First-principles data

Q: What does PET-MAD, on structures that it relaxed and DFT didn't give for the (001) surface of HfTa2N (P4/nmm) (remark: on (001), O next to Hf, H to N)?
A: The H2O dissociation final-state energy E_FS (adjacent fragments, ML potential energies and geometries) is -0.93 eV.

Q: What does DFT (r2SCAN) give for MnV15Si8O56 (R3) (remark: the magnetic order is undecided)?
A: The maximum local magnetic moment is 1.41 μ_B, the spontaneous magnetization is 0.02 T and the ferromagnetic stabilization energy relative to the lowest competing magnetic order is 0.0 meV per magnetic atom.